DFT results

| Compound | Symmetry | System | Theory | Bader charge on Ba for defect charge state q = 0 [e] |
|---|---|---|---|---|
| MgZnO2 | No. 26 | barium at the zinc position, ordered alloy | r²SCAN | 1.45 |